Calculated properties

Compound  Case  Method  Remark  Result
fluorinated silica glass (SiOF) at 7 at.% F (simulated as Si36F8O68)  reaction Si-O + HBr → Si-Br + H-O of one molecule with one Si-O bond, at one 1.59 Å bond picked as typical, with the attacked Si bonded to 1 F and 3 O, and the leaving O to 2 Si at an angle of 153° to the bond  PBE0-D3(BJ) on r²SCAN+rVV10 geometries  the glass is a bond-switching model; the attacked bond doesn't fully break  calculated transition-state band gap at Γ 6.28 eV; calculated band gap Eg of the simulation cell (Γ point, product) 6.84 eV
amorphous Zn2SiO4  reaction Zn-O + HCl → Zn-Cl + H-O of one molecule with one Zn-O bond, at one 1.87 Å bond picked as typical, with the attacked Zn bonded to 4 O, and the leaving O to 1 Si and 2 Zn at angles of 111° and 127° to the bond  PBE0-D3(BJ) on r²SCAN+rVV10 geometries  a learned potential made the glass  calculated Γ-point band gap of the cell before the molecule is introduced 4.85 eV